Simulation summary

[r2SCAN+rVV10] clean (-111) face of HfO2 in the monoclinic phase, surface Hf atom (bonded to 6 O, and to N of the adsorbate; 1.3 Å below the adsorbate-free surface's top heavy atom; one of 2 alike) beside the adsorbed product of the step SiMe3(NMe2) → SiMe3* + NMe2*, adsorbate coverage of 0.76 per nm² (remark: the product may have lower forms): shortest Hf–O bond = 2.07 angstrom, longest Hf–O bond length = 2.25 angstrom, length of the Hf-N bond to the adsorbed species = 2.25 angstrom